Simulation summary

At the r2SCAN+rVV10 level, AlB2-type thorium disilicide(21$\bar{3}$0) shows a work function of 4.0 eV. At the r2SCAN level, Y$_3$AlN(210) [No. 221] shows a work function of 3.2 eV. At the r2SCAN level, Mn$_6$AlSi(112) [No. 123] shows a work function of 4.6 eV. According to r2SCAN, BaNi$_2$P$_4$(100) [No. 70] (treated as non-magnetic) has a work function of 3.8 eV.